Ir4Si5 (space group P21/m) was studied in r²SCAN, where its elastic constant (C46) equals 6.5 GPa.
calcium cobalt hydride (Ca₂CoH₅) (space group I4mm, no. 107) was studied in HSE06, where its theoretical least direct gap equals 1.47 eV and its theoretical band gap with spin-orbit coupling equals 1.24 eV.